Relaxed structures from a DFT study of an ordered monolayer of the thiol C11H25NS (R-SH → RS* + ½ H2, R = 11-aminoundecyl) on bare Ag(111)

They can include metastable forms, forms that only their symmetry keeps from distorting, and reference structures, such as a clean host or a free molecule. Many lattices were held, and may come from another functional. Learned potentials proposed many of the starting structures, and made any amorphous part.

A slab (20 Ag, 22 C, 48 H, 2 N and 2 S atoms), relaxed in rev-vdW-DF2 with the first 10 atoms held:
94
Lattice="-7.2064 2.4964 0 0 -4.9927 0 0 0 42" pbc="T T F"
Ag -2.882 -3.328 1
Ag 0 -3.328 1
Ag -4.324 -0.832 1
Ag -1.441 -0.832 1
Ag -5.765 1.664 1
Ag -1.441 -4.161 3.354
Ag -5.765 -1.664 3.354
Ag -2.883 -1.664 3.354
Ag 0 -1.664 3.354
Ag -4.324 0.832 3.354
Ag -1.467 -2.55 5.702
Ag -5.77 -0.038 5.702
Ag -2.908 -0.032 5.718
Ag -0.008 -0.048 5.715
Ag -4.326 -2.505 5.761
Ag -0.007 -3.465 8.024
Ag -1.533 -0.883 8.008
Ag -2.883 -3.354 8.113
Ag -5.705 1.634 8.055
Ag -4.378 -0.865 8.193
S -0.102 -1.827 9.879
S -3.276 0.359 10.237
H -5.1 -3.176 10.975
H -3.5 -2.426 11.203
C -4.071 -3.363 11.323
H -1.067 -3.477 11.357
C -0.294 -2.699 11.495
H -6.534 -0.7 11.693
H -1.642 -1.251 12.345
H -7.143 1.652 12.53
C -0.653 -1.687 12.576
C -4.052 1.159 12.775
H -4.739 0.301 12.899
H -3.042 0.78 13.023
H -5.416 -2.308 13.509
H -3.707 -1.88 13.638
C -4.418 -2.719 13.759
C -0.647 -2.264 13.994
H -1.376 -3.091 14.075
H -6.86 -0.211 14.209
H -1.957 -0.752 14.814
H -0.239 -0.354 14.915
C -0.961 -1.186 15.033
C -4.41 -3.189 15.215
H -5.144 0.985 15.343
H -3.42 -3.633 15.446
H -5.698 -1.633 15.998
H -3.973 -1.256 16.088
C -4.706 -2.076 16.22
C -0.931 -1.671 16.481
H -1.663 -2.49 16.617
H -7.145 0.386 16.702
H -0.497 -4.721 17.325
H -2.219 -0.117 17.258
C -1.223 -0.55 17.479
C -4.678 -2.553 17.671
H -5.408 1.617 17.802
H -3.685 -2.995 17.89
H -5.977 -1.023 18.483
H -4.258 -0.616 18.542
C -4.973 -1.448 18.685
C -1.181 -0.995 18.94
H -1.897 -1.825 19.095
H -0.18 -1.413 19.167
H -0.795 -4.016 19.746
H -2.504 0.532 19.709
C -1.492 0.134 19.922
C -4.909 -1.929 20.135
H -5.604 -2.78 20.271
H -3.896 -2.33 20.34
H -6.266 -0.472 20.984
H -4.569 0.028 20.993
C -5.235 -0.841 21.158
C -1.415 -0.289 21.389
H -2.073 -1.162 21.555
H -0.388 -0.638 21.615
H -1.201 -3.257 22.15
H -2.856 -3.877 22.177
C -1.8 -4.163 22.356
C -5.101 -1.324 22.601
H -5.719 -2.227 22.757
H -4.053 -1.633 22.786
H -4.946 0.666 23.42
H -6.571 -0.037 23.534
C -5.497 -0.275 23.634
C -1.632 0.449 23.824
H -2.114 -0.535 24.007
H -0.56 -4.683 24.051
N -2.131 -3.464 24.695
H -3.154 -3.422 24.658
N -5.28 -0.787 24.995
H -4.277 -0.9 25.173
H -1.88 -3.648 25.67
H -5.631 -0.121 25.688

A slab (20 Ag, 22 C, 48 H, 2 N and 2 S atoms), relaxed in rev-vdW-DF2 with the first 10 atoms held:
94
Lattice="-7.2064 2.4964 0 0 -4.9927 0 0 0 42" pbc="T T F"
Ag -2.882 -3.328 1
Ag 0 -3.328 1
Ag -4.324 -0.832 1
Ag -1.441 -0.832 1
Ag -5.765 1.664 1
Ag -1.441 -4.161 3.354
Ag -5.765 -1.664 3.354
Ag -2.883 -1.664 3.354
Ag 0 -1.664 3.354
Ag -4.324 0.832 3.354
Ag -4.321 -2.536 5.713
Ag -5.788 -0.043 5.69
Ag -2.908 -0.037 5.732
Ag -0.023 -0.028 5.709
Ag -1.456 -2.52 5.755
Ag -4.361 -0.884 8.045
Ag -5.775 1.569 8.005
Ag -2.926 -3.323 8.11
Ag -0.078 -3.314 8.092
Ag -1.401 -0.855 8.103
S -5.848 -1.548 10.003
S -2.572 0.15 10.07
H -1.099 -3.191 11.085
H -4.937 0.409 11.127
C -1.798 -3.945 11.474
C -5.503 -0.473 11.467
H -6.474 -0.14 11.868
H -2.632 -3.417 11.969
H -3.762 -1.582 12.014
H -0.194 -0.3 11.972
C -1.127 0.071 12.436
C -4.723 -1.297 12.48
H -1.777 -0.813 12.568
H -5.265 -2.24 12.675
H -3.867 0.334 13.635
H -0.235 -3.386 13.691
C -0.843 -4.303 13.807
C -4.46 -0.584 13.808
H -1.797 -3.973 14.262
H -2.765 -1.809 14.347
H -5.417 -0.251 14.254
H -6.382 1.906 14.314
C -3.733 -1.503 14.789
C -0.137 -0.275 14.76
H -4.314 -2.439 14.901
H -0.738 -1.199 14.856
H -6.508 -1.25 16.055
H -2.91 0.035 16.075
C -7.09 -2.187 16.15
C -3.489 -0.903 16.172
H -0.848 -4.393 16.609
H -4.456 -0.616 16.627
H -5.384 1.568 16.628
H -1.784 -2.142 16.65
C -2.755 -1.866 17.104
C -6.355 1.843 17.082
H -3.328 -2.81 17.175
H -6.927 0.898 17.157
H -5.557 -1.641 18.411
H -1.958 -0.364 18.442
C -6.118 -2.592 18.485
C -2.519 -1.316 18.509
H -7.089 -2.332 18.948
H -4.384 1.193 18.941
H -0.786 -2.53 18.954
H -3.49 -1.061 18.974
C -1.764 -2.29 19.413
H -5.913 0.475 19.448
C -5.363 1.435 19.397
H -2.316 -3.248 19.459
C -5.148 -3.026 20.813
H -4.607 -2.062 20.763
C -1.545 -1.766 20.832
H -1.006 -0.801 20.785
H -6.127 -2.798 21.275
H -2.524 -1.542 21.297
H -6.983 -0.434 21.278
H -3.382 0.802 21.271
H -1.284 -3.722 21.735
C -0.773 -2.741 21.719
H -4.892 0.016 21.729
C -4.38 0.996 21.708
C -4.215 -3.499 23.139
H -3.739 -2.495 23.129
H -0.143 -1.241 23.147
C -0.606 -2.251 23.153
H -1.601 -2.128 23.614
H -5.211 1.634 23.594
H -6.08 -0.765 23.667
H -2.501 0.457 23.66
N -3.485 0.503 23.949
N -7.066 -0.742 23.953
H -7.063 -0.469 24.939
H -3.473 0.789 24.931

A slab (20 Ag, 22 C, 48 H, 2 N and 2 S atoms), relaxed in rev-vdW-DF2 with the first 10 atoms held:
94
Lattice="-7.2064 2.4964 0 0 -4.9927 0 0 0 42" pbc="T T F"
Ag -2.882 -3.328 1
Ag 0 -3.328 1
Ag -4.324 -0.832 1
Ag -1.441 -0.832 1
Ag -5.765 1.664 1
Ag -1.441 -4.161 3.354
Ag -5.765 -1.664 3.354
Ag -2.883 -1.664 3.354
Ag 0 -1.664 3.354
Ag -4.324 0.832 3.354
Ag -4.343 -2.555 5.682
Ag -1.419 -2.53 5.728
Ag -2.882 -0.069 5.694
Ag 0 -0.031 5.738
Ag -5.794 -0.035 5.77
Ag -2.879 -3.389 7.968
Ag -4.298 -0.852 8.008
Ag -1.436 -0.951 8.103
Ag -5.747 1.6 8.133
Ag -0.03 -3.413 8.24
S -4.615 -1.985 10.146
S -0.673 -0.044 10.277
H -2.91 0.879 10.349
H -6.397 -0.48 10.869
H -4.799 0.287 10.969
C -2.228 0.461 11.109
C -5.354 -0.638 11.181
H -2.694 -0.468 11.475
H -1.264 -2.781 11.975
C -2.049 -3.516 12.237
H -2.992 -2.936 12.271
C -5.277 -0.992 12.657
H -5.969 -1.825 12.876
H -4.262 -1.358 12.904
H -6.586 0.621 13.297
H -4.865 1.023 13.319
C -5.586 0.214 13.546
C -1.811 -4.103 13.633
H -0.807 -4.563 13.703
H -2.536 0.071 13.807
H -2.977 -2.551 14.564
H -1.241 -2.239 14.583
C -1.994 -3.039 14.719
C -5.513 -0.138 15.031
H -4.518 -0.577 15.249
H -6.247 -0.935 15.254
H -6.735 1.501 15.746
H -4.998 -3.161 15.775
C -5.75 1.043 15.969
C -1.934 -3.552 16.159
H -2.679 0.633 16.294
H -0.947 -4.012 16.358
H -3.184 -1.981 16.959
H -1.456 -1.629 17.027
C -2.197 -2.438 17.175
C -5.699 0.635 17.441
H -6.44 -0.168 17.619
H -4.711 0.181 17.656
H -6.946 2.225 18.213
H -5.215 -2.408 18.252
C -5.953 1.778 18.421
C -2.165 -2.886 18.636
H -2.903 -3.696 18.793
H -1.176 -3.331 18.864
H -3.447 -1.318 19.399
H -1.727 -0.92 19.429
C -2.445 -1.742 19.613
C -5.896 1.323 19.879
H -6.608 0.489 20.028
H -4.892 0.903 20.09
H -0.017 -4.673 20.709
H -5.518 -1.709 20.72
C -6.2 -2.564 20.89
C -2.378 -2.153 21.084
H -3.057 -3.008 21.262
H -1.36 -2.525 21.315
H -2.117 -0.124 21.819
H -3.784 -0.708 21.864
C -2.733 -1.014 22.04
C -6.08 1.949 22.336
H -6.705 1.05 22.487
H -5.035 1.635 22.531
H -5.926 -1.053 23.152
H -0.349 -4.249 23.258
C -6.482 -1.992 23.364
C -2.563 -1.38 23.512
H -3.061 -2.353 23.711
H -1.492 -1.535 23.736
H -4.057 -0.212 24.336
N -3.035 -0.281 24.374
N -6.277 -2.499 24.729
H -5.276 -2.632 24.908
H -2.788 -0.462 25.349
H -6.612 -1.82 25.416

A slab (12 Ag, 11 C, 24 H, 1 N and 1 S atoms), relaxed in rev-vdW-DF2 with the first 6 atoms held:
49
Lattice="-4.3238 2.4964 0 0 -4.9927 0 0 0 42" pbc="T T F"
Ag 0 -3.328 1
Ag -1.441 -0.832 1
Ag -2.882 1.664 1
Ag -2.883 -1.664 3.354
Ag 0 -1.664 3.354
Ag -1.441 0.832 3.354
Ag -1.44 -2.514 5.718
Ag -2.911 -0.008 5.743
Ag -4.291 -2.504 5.753
Ag -1.447 -0.845 7.995
Ag -4.295 -0.841 8.153
Ag -2.908 1.64 8.16
S -1.442 -3.248 10.212
H -0.624 -0.548 10.45
C -1.235 0.126 11.076
H -2.232 -0.332 11.195
H -3.923 -1.612 12.258
C -0.543 -4.662 12.419
H -3.92 0.887 12.44
H -1.173 -4.029 13.072
C -0.233 -1 13.109
H -1.17 -1.576 13.24
H -2.938 -2.734 14.327
H -2.88 -0.257 14.465
C -3.866 1.668 14.462
H -0.186 -0.227 15.133
C -3.528 0.34 15.136
H -0.132 -2.749 15.261
H -1.913 1.087 16.369
H -1.875 -1.436 16.489
C -2.843 0.498 16.494
C -2.513 -0.833 17.165
H -3.49 1.098 17.163
H -3.446 -1.418 17.294
H -0.882 -0.108 18.387
H -0.869 -2.628 18.493
C -1.818 -0.685 18.518
C -1.497 -2.025 19.178
H -2.451 -0.083 19.197
H -2.435 -2.6 19.308
H -4.161 1.154 20.401
C -0.789 -1.893 20.528
H -4.209 -1.354 20.463
C -0.487 -3.244 21.163
H -1.413 -1.289 21.216
H -1.438 -3.794 21.324
N -4.019 -0.585 22.396
H -3.81 -1.502 22.801
H -0.248 -2.577 23.096

A slab (12 Ag, 11 C, 24 H, 1 N and 1 S atoms), relaxed in rev-vdW-DF2 with the first 6 atoms held:
49
Lattice="-4.3238 2.4964 0 0 -4.9927 0 0 0 42" pbc="T T F"
Ag 0 -3.328 1
Ag -1.441 -0.832 1
Ag -2.882 1.664 1
Ag -2.883 -1.664 3.354
Ag 0 -1.664 3.354
Ag -1.441 0.832 3.354
Ag -4.309 -2.492 5.725
Ag -1.414 -2.52 5.749
Ag -2.88 0.012 5.745
Ag -1.441 -0.849 8.024
Ag -2.832 -3.353 8.131
Ag -4.297 -0.789 8.161
S -4.065 -2.376 10.117
H -1.928 -1.602 11.042
C -2.839 -2.058 11.467
H -2 0.952 11.514
H -3.317 -1.32 12.134
C -2.533 -3.357 12.201
H -3.486 1.138 12.464
H -0.77 -2.616 13.233
C -1.706 -3.155 13.474
H -0.784 -0.118 13.469
H -2.258 -2.502 14.178
C -1.371 0.515 14.162
H -2.309 -0.043 14.353
H -4.001 -1.247 15.296
C -0.611 -4.311 15.477
H -3.972 1.239 15.477
H -1.21 -3.687 16.169
C -0.27 -0.643 16.157
H -1.202 -1.223 16.316
H -2.942 -2.387 17.336
H -2.915 0.084 17.489
C -3.872 2.024 17.493
H -0.173 -4.853 18.173
C -3.53 0.7 18.173
H -0.139 -2.373 18.336
H -1.858 -3.564 19.335
H -1.861 -1.084 19.513
C -2.798 0.867 19.505
C -2.483 -0.462 20.187
H -3.401 1.496 20.187
H -3.417 -1.032 20.351
H -0.807 0.233 21.368
C -1.77 -0.305 21.526
H -1.02 -2.226 21.598
N -1.605 -1.613 22.175
H -2.377 0.335 22.192
H -1.119 -1.512 23.07

A slab (12 Ag, 11 C, 24 H, 1 N and 1 S atoms), relaxed in rev-vdW-DF2 with the first 6 atoms held:
49
Lattice="-4.3238 2.4964 0 0 -4.9927 0 0 0 42" pbc="T T F"
Ag 0 -3.328 1
Ag -1.441 -0.832 1
Ag -2.882 1.664 1
Ag -2.883 -1.664 3.354
Ag 0 -1.664 3.354
Ag -1.441 0.832 3.354
Ag -4.314 -2.468 5.742
Ag -1.46 -2.515 5.742
Ag -2.891 0.007 5.719
Ag -1.435 -0.834 8.004
Ag -2.874 -3.293 8.146
Ag -0.022 -3.346 8.142
S -3.44 0.32 10.182
H -0.713 -0.434 10.797
H -1.352 -2.07 11.13
C -0.461 -1.423 11.211
H -3.366 -0.739 12.718
C -4.31 1.201 12.656
H -3.391 1.817 12.675
H -0.752 -0.725 13.22
C -4.045 -0.135 13.349
H -0.667 -3.206 13.415
C -3.432 0.026 14.74
H -2.502 0.622 14.656
H -2.455 -1.903 14.771
C -3.113 -1.301 15.427
H -4.11 0.621 15.384
H -4.044 -1.891 15.54
H -1.517 -0.543 16.675
H -1.475 -3.068 16.809
C -2.447 -1.135 16.793
C -2.117 -2.46 17.476
H -3.103 -0.533 17.452
H -3.048 -3.046 17.61
H -0.494 -1.708 18.693
H -0.461 -4.228 18.826
C -1.425 -2.293 18.83
C -1.092 -3.622 19.505
H -2.063 -1.688 19.5
H -2.024 0.79 19.643
H -3.764 -0.409 20.721
H -3.774 2.075 20.805
C -0.384 -3.469 20.852
C -0.066 -4.812 21.497
H -1.016 -2.869 21.536
H -1.011 -0.381 21.655
N -3.61 -2.135 22.735
H -3.391 1.947 23.148
H -4.176 -1.635 23.429

A slab (28 Ag, 22 C, 48 H, 2 N and 2 S atoms), relaxed in rev-vdW-DF2 with the first 14 atoms held:
102
Lattice="-10.089 -2.4964 0 0 -4.9927 0 0 0 42" pbc="T T F"
Ag -7.206 -5.825 1
Ag -4.324 -5.825 1
Ag -8.648 -3.328 1
Ag -5.765 -3.328 1
Ag -2.882 -3.328 1
Ag 0 -3.328 1
Ag -1.441 -0.832 1
Ag -8.648 -6.657 3.354
Ag -7.206 -4.161 3.354
Ag -4.324 -4.161 3.354
Ag -1.441 -4.161 3.354
Ag -5.765 -1.664 3.354
Ag -2.883 -1.664 3.354
Ag 0 -1.664 3.354
Ag -8.687 -4.992 5.737
Ag -5.767 -5.017 5.718
Ag -2.919 -4.98 5.734
Ag -7.237 -2.515 5.701
Ag -4.339 -2.497 5.716
Ag -1.448 -2.528 5.748
Ag -0.017 -0.004 5.718
Ag -7.222 -5.849 8.031
Ag -5.838 -3.369 8.026
Ag -1.485 -0.846 8.012
Ag -4.362 -5.795 8.127
Ag -8.653 -3.374 8.109
Ag -2.906 -3.354 8.147
Ag -0.032 -3.307 8.173
S -4.164 -2.319 10.111
S -9.585 -7.284 10.162
H -7.405 -6.248 10.651
H -2.034 -1.368 10.865
H -7.042 -3.67 11.034
C -8.147 -6.824 11.232
H -1.894 -3.842 11.214
C -2.851 -1.924 11.353
C -7.527 -3.083 11.839
H -8.553 -6.16 12.014
C -2.345 -3.206 11.996
H -3.323 -1.255 12.094
H -8.336 -3.722 12.245
H -3.201 -3.772 12.408
H -5.699 -2.156 12.542
H -5.409 -4.63 12.724
H -0.462 -2.383 12.676
H -0.355 -4.884 12.916
C -6.513 -2.788 12.945
C -1.312 -2.957 13.097
C -5.928 -4.073 13.531
C -0.804 -4.26 13.712
H -6.999 -2.202 13.749
H -6.755 -4.73 13.866
H -1.749 -2.316 13.888
H -1.666 -4.841 14.095
H -4.137 -3.188 14.377
H -9.025 -5.958 14.471
H -3.884 -5.701 14.464
H -8.897 -3.475 14.626
C -4.969 -3.844 14.699
C -9.883 -6.555 14.841
C -4.404 -5.144 15.27
C -9.371 -2.876 15.429
H -5.494 -3.29 15.501
H -5.24 -5.797 15.589
H -0.255 -3.451 15.645
H -0.143 -0.982 15.778
H -2.606 -4.29 16.124
H -7.528 -2.078 16.234
H -2.378 -1.807 16.196
H -7.377 -4.595 16.317
C -3.446 -4.936 16.442
C -8.381 -2.695 16.579
C -2.893 -1.251 17.005
C -7.859 -4.02 17.132
H -3.966 -4.378 17.245
H -3.735 -1.901 17.316
H -8.858 -7.112 17.397
H -8.71 -4.641 17.471
H -6.018 -3.231 17.947
H -0.805 -2.892 17.891
H -1.1 -0.396 17.868
H -5.889 -5.759 18.001
C -1.929 -1.059 18.177
C -6.871 -3.853 18.285
C -1.352 -2.373 18.7
C -6.35 -5.183 18.827
H -2.449 -5.524 19
H -2.177 -3.051 18.998
H -7.354 -3.279 19.1
H -7.2 -5.79 19.192
H -4.49 -4.376 19.587
H -9.698 -3.972 19.605
H -4.333 -1.817 19.7
C -5.317 -5.019 19.945
C -0.412 -2.181 19.885
N -9.87 -5.954 20.262
H -0.499 -4.138 20.53
N -4.724 -1.263 20.468
H -0.981 -1.708 20.715
H -5.772 -4.48 20.797
H -5.447 -1.847 20.897
H -9.274 -5.826 21.084

A slab (28 Ag, 22 C, 48 H, 2 N and 2 S atoms), relaxed in rev-vdW-DF2 with the first 14 atoms held:
102
Lattice="-10.089 -2.4964 0 0 -4.9927 0 0 0 42" pbc="T T F"
Ag -7.206 -5.825 1
Ag -4.324 -5.825 1
Ag -8.648 -3.328 1
Ag -5.765 -3.328 1
Ag -2.882 -3.328 1
Ag 0 -3.328 1
Ag -1.441 -0.832 1
Ag -8.648 -6.657 3.354
Ag -7.206 -4.161 3.354
Ag -4.324 -4.161 3.354
Ag -1.441 -4.161 3.354
Ag -5.765 -1.664 3.354
Ag -2.883 -1.664 3.354
Ag 0 -1.664 3.354
Ag -8.677 -5.012 5.708
Ag -5.782 -4.992 5.727
Ag -0.038 -4.984 5.729
Ag -7.21 -2.514 5.721
Ag -4.355 -2.512 5.708
Ag -1.462 -2.501 5.717
Ag -2.906 -5.036 5.763
Ag -2.925 -3.377 8.029
Ag -8.655 -3.317 8.023
Ag -4.338 -5.87 8.115
Ag -7.284 -5.804 8.055
Ag -5.775 -3.418 8.131
Ag -0.012 -3.358 8.111
Ag -1.463 -0.814 8.144
S -5.718 -1.814 10.08
S -0.939 -2.238 10.157
H -8.786 -3.855 10.661
H -8.617 -6.314 10.983
H -3.502 -3.736 10.983
H -3.53 -1.25 11.013
C -9.564 -4.394 11.231
C -4.4 -1.815 11.382
C -9.029 -5.699 11.806
C -3.976 -3.204 11.832
H -9.922 -3.722 12.031
H -4.866 -3.796 12.122
H -9.872 -6.274 12.232
H -4.844 -1.252 12.22
H -7.097 -4.95 12.44
H -1.957 -4.97 12.658
H -2.141 -2.466 12.684
H -7.03 -2.442 12.692
C -7.958 -5.492 12.879
C -2.99 -3.1 12.999
C -7.485 -6.812 13.487
C -2.45 -4.438 13.496
H -8.358 -4.84 13.68
H -3.29 -5.086 13.816
H -3.475 -2.568 13.84
H -8.365 -2.386 13.849
H -5.627 -6.042 14.298
H -0.619 -3.639 14.331
H -5.539 -3.572 14.434
H -0.438 -1.168 14.415
C -6.498 -1.643 14.64
C -1.468 -4.27 14.657
C -6.008 -2.964 15.231
C -0.934 -0.591 15.222
H -6.972 -6.03 15.439
H -1.963 -3.703 15.47
H -6.877 -3.553 15.585
H -1.783 -1.219 15.559
H -9.19 -2.274 16.038
H -4.159 -2.17 16.031
H -9.033 -4.787 16.18
H -4.021 -4.688 16.163
C -10.046 -2.887 16.381
C -5.016 -2.779 16.38
C -9.524 -4.193 16.976
C -4.497 -4.091 16.965
H -0.45 -4.789 17.173
H -5.494 -2.182 17.182
H -5.351 -4.698 17.323
H -0.292 -2.314 17.316
H -2.638 -3.296 17.728
H -7.704 -3.361 17.792
H -7.522 -5.881 17.873
H -2.578 -0.846 17.916
C -8.546 -3.993 18.136
C -3.497 -3.888 18.105
C -7.995 -5.305 18.694
C -2.985 -5.191 18.717
H -9.039 -3.428 18.949
H -3.958 -3.268 18.899
H -8.824 -5.934 19.071
H -3.824 -5.745 19.178
H -1.066 -4.395 19.321
H -6.163 -4.437 19.45
H -6.008 -1.919 19.547
H -1.07 -1.861 19.654
C -6.966 -5.108 19.812
C -1.897 -4.97 19.774
N -6.334 -6.33 20.324
N -1.331 -1.187 20.38
H -2.295 -4.342 20.59
H -7.439 -4.59 20.665
H -7.014 -1.903 20.839
H -2.031 -1.651 20.965

A slab (28 Ag, 22 C, 48 H, 2 N and 2 S atoms), relaxed in rev-vdW-DF2 with the first 14 atoms held:
102
Lattice="-10.089 -2.4964 0 0 -4.9927 0 0 0 42" pbc="T T F"
Ag -7.206 -5.825 1
Ag -4.324 -5.825 1
Ag -8.648 -3.328 1
Ag -5.765 -3.328 1
Ag -2.882 -3.328 1
Ag 0 -3.328 1
Ag -1.441 -0.832 1
Ag -8.648 -6.657 3.354
Ag -7.206 -4.161 3.354
Ag -4.324 -4.161 3.354
Ag -1.441 -4.161 3.354
Ag -5.765 -1.664 3.354
Ag -2.883 -1.664 3.354
Ag 0 -1.664 3.354
Ag -8.694 -4.988 5.747
Ag -5.791 -4.977 5.706
Ag -2.902 -4.991 5.695
Ag -7.222 -2.504 5.707
Ag -1.468 -2.508 5.708
Ag -10.087 -7.482 5.753
Ag -4.343 -2.524 5.771
Ag -7.215 -5.81 7.991
Ag -1.48 -0.839 7.995
Ag -4.357 -5.797 8.052
Ag -2.94 -3.336 8.129
Ag -8.704 -3.3 8.155
Ag -5.757 -3.281 8.177
Ag -0.007 -3.276 8.179
S -1.522 -3.504 10.212
S -7.221 -3.427 10.208
H -7.904 -6.078 10.385
H -2.349 -1.202 10.355
C -7.488 -6.82 11.087
C -2.031 -1.959 11.091
H -6.509 -6.444 11.426
H -3.989 -2.755 11.548
H -1.142 -1.559 11.606
H -4.154 -5.302 11.89
H -9.363 -2.538 11.862
H -9.307 -5.045 12.075
C -3.167 -2.229 12.073
C -8.461 -7.016 12.243
C -3.697 -0.929 12.688
C -8.882 -5.686 12.869
H -2.815 -2.911 12.869
H -8.011 -2.688 13.005
H -2.849 -5.326 13.079
H -7.993 -5.148 13.248
H -5.542 -1.788 13.443
H -5.783 -4.286 13.574
H -0.682 -3.938 13.605
C -4.71 -6.149 13.811
H -0.766 -1.434 13.8
C -9.902 -5.865 13.992
C -5.269 -4.846 14.382
C -0.299 -2.051 14.592
H -4.23 -1.736 14.623
H -4.429 -4.201 14.706
H -9.464 -6.493 14.793
H -9.519 -3.964 14.95
H -7.068 -5.697 15.242
H -7.283 -3.178 15.317
H -2.149 -2.849 15.388
H -2.31 -5.333 15.504
C -6.226 -5.052 15.557
C -1.294 -2.235 15.737
C -6.772 -3.742 16.124
C -1.815 -0.918 16.309
H -5.704 -5.608 16.359
H -5.927 -3.101 16.442
H -0.818 -2.825 16.546
H -0.959 -0.298 16.638
H -8.741 -7.028 17.049
H -8.591 -4.555 16.976
H -3.634 -1.735 17.145
H -3.807 -4.204 17.214
C -7.735 -3.93 17.297
C -2.787 -1.1 17.473
C -8.252 -2.609 17.862
C -3.323 -4.776 18.03
H -7.229 -4.504 18.097
H -7.393 -1.993 18.192
H -2.289 -1.662 18.288
H -2.477 -4.159 18.384
H -0.142 -3.377 18.725
H -0.012 -0.884 18.712
H -5.152 -5.611 18.85
H -5.353 -3.093 18.853
C -9.234 -2.77 19.023
C -4.315 -4.962 19.178
C -9.737 -6.424 19.546
C -4.887 -3.64 19.693
H -8.862 -5.81 19.853
H -8.74 -3.316 19.851
H -3.819 -5.493 20.012
H -4.065 -2.997 20.053
H -6.63 -4.384 20.489
N -0.64 -4.111 20.615
N -5.884 -3.74 20.769
H -1.011 -3.206 20.918
H -0.198 -4.535 21.436
H -5.455 -4.161 21.599
